At the PW6B95-D3(BJ)//ωB97X-D3(BJ) level, the gas-phase oxidative addition W(CO)5 + HI → WHI(CO)5 (remark: the same calculation in ωB97M-V missed its lab check on transition metals' reaction enthalpies) shows an enthalpy change from reactants to products at 298 K of -124.2 kJ/mol. At the a collision-limit estimate on CCSD(T)//PBE0-D3(BJ) level, the gas-phase reaction [Ga(NCO)3]2 → 2 Ga(NCO)3 (remark: not checked against measurements) shows a log10(k∞,max/s⁻¹) at 200 °C of 1.0, a log10(k∞,max/s⁻¹) at 300 °C of 4.1 and a log10(k∞,max/s⁻¹) at 400 °C of 6.3.